reaction HfH(NH2)(Cp)* → HfH(Cp)* + NH2* on Hf/N-terminated HfN(100) by harmonic transition-state theory on r2SCAN+rVV10//rev-vdW-DF2 (remark: the same calculation in rev-vdW-DF2 missed its lab check on barriers) -> decadic logarithm of the forward rate coefficient in s⁻¹ at 200 °C -0.8, decadic logarithm of the forward rate coefficient in s⁻¹ at 300 °C 1.6, decadic logarithm of the forward rate coefficient in s⁻¹ at 400 °C 3.2, log₁₀(k_−1/s⁻¹), reverse step, per site with θ = 1 for each reacting adsorbate, T = 300 °C 9.6